Calculated properties

With PBEsol, we obtain for FePd3Cu3Al (space group P-4m2) (+2.4% biaxial strain in the (001) plane, other dimensions held) (remark: doubtful) an elastic strain energy of 16.46 meV atom⁻¹.
Calculations on In₃AlO₆ (space group R3, No. 146) (biaxial ε_∥ = -1.6%, (0001) plane) with PET-OMat-S (machine-learned potential) yield an elastic strain energy of 6.862 meV atom⁻¹ and an average of the two in-plane principal stresses (tension taken as positive) of -5.657 GPa.
Calculations on TiRuO₃ (space group R3c, No. 161) (uniaxially strained by +2% along [0001]) with MACE-MPA-0 (machine-learned potential) yield an elastic strain energy of 1.891 meV atom⁻¹ and a uniaxial stress (+ tensile, − compressive) of 2.904 GPa.
With PET-OMat-S (machine-learned potential), we obtain for MnFePd6 (space group P4/mmm) (+1.5% biaxial strain in the (001) plane) an elastic strain energy of 3.035 meV atom⁻¹ and an average of the two in-plane principal stresses (tension taken as positive) of 2.105 GPa.
With PET-OMAD-S (machine-learned potential), we obtain for InGaO₃ (space group Cm, No. 8) (biaxial ε_∥ = -1.5%, (100) plane) an elastic strain energy of 3.287 meV atom⁻¹ and an average of the two in-plane principal stresses (tension taken as positive) of -2.733 GPa.
With EAM (force field), we obtain for η2-AlCu (biaxial ε_∥ = +2.4%, (100) plane) an elastic strain energy of 9.850 meV atom⁻¹ and an average of the two in-plane principal stresses (tension taken as positive) of 4.483 GPa.
With PBE, we obtain for GaAlN₂ (space group P3m1, No. 156) ((0001) in-plane biaxial strain of +2%, no out-of-plane cell relaxation) (remark: doubtful: it includes the strain energy of another functional's geometry) an elastic strain energy of 1.041 meV atom⁻¹.
With r2SCAN, we obtain for a 2D sheet of W₂SeTe₃ (uniaxial strain of +3% in the sheet plane, transverse to the shortest primitive vector) an elastic strain energy of 8.990 meV atom⁻¹ and a uniaxial stress (tension positive) of 2.684 N/m.